GGA-PBEsol gives Ca2MgAsSb (space group Cmc21) a calculated band gap of 1.0 eV.
HSE12 predicts that the (11-20) surface of MgGa (space group P-6m2) (4.7 Å film) has a calculated band gap of 0.0 eV.